First-principles data

We ran r²SCAN on Zn3PtSc4 (space group Pmmm, No. 47) and found that its partial DOS of Sc 3d states at EF per eV and Sc atom is 0.80, its partial DOS of Pt 5d states at EF per eV and Pt atom is 0.12 and its partial DOS of Zn 3d states at EF per eV and Zn atom is 0.016.